Task: estimate the r²SCAN+U result for Na3Cu2Ni3O10 (C2/m) (remark: the magnetic order is undecided).
Answer: largest atomic moment 1.00 μB, magnetisation 0.00 T and lead of parallel spins over the best other order -1 meV per magnetic atom

Q: What does r²SCAN+rVV10 give for ordered TlBr0.5Cl0.5 (No. 11)?
A: The volume is 32.5 Å³/atom.

Task: estimate the DFT-r2SCAN result for VCrGeC (No. 186) (spin-restricted).
Answer: shear modulus 108 GPa and Young's modulus 277 GPa

Q: What does DFT-r2SCAN give for HfBeB (P63/mmc)?
A: The shear modulus is 172 GPa and the Young's modulus is 395 GPa.

Q: What does DFT-PBE give for La2Co3 (No. 164)?
A: The magnetic moment is 0.62 μB/atom.

Task: estimate the DFT-r2SCAN result for TaMn (No. 166).
Answer: largest atomic moment 2.92 μB, magnetisation 0.11 T and size of the spin polarisation at Fermi level 16 %

Q: What does DFT-r2SCAN give for Ir3Sn (I4/mmm)?
A: The density is 18.70 g/cm³, the energy above competing phases is 135 meV/atom, the cohesive energy is 6.15 eV/atom and the states at Fermi level is 0.44 per eV per atom.

Task: estimate the r²SCAN+rVV10 result for Ag2Pb3Se4 (R-3m).
Answer: shear modulus 22 GPa and Young's modulus 58 GPa